Calculated properties

| Crystal | Case | Method | Remark | Lattice thermal conductivity at 300 K (1e17 defects/cm³) [W/(m K)] | Lattice thermal conductivity at 300 K (1e18 defects/cm³) [W/(m K)] | Lattice thermal conductivity at 300 K (1e19 defects/cm³) [W/(m K)] | Lattice thermal conductivity at 300 K (1e20 defects/cm³) [W/(m K)] |
|---|---|---|---|---|---|---|---|
| 3C-carborundum | substitutional Ru impurity at the C site, uncharged | r2SCAN + T-matrix and Boltzmann transport | this method missed its lab check; may not be converged in the phonon mesh | 502 | 484 | 396 | 197 |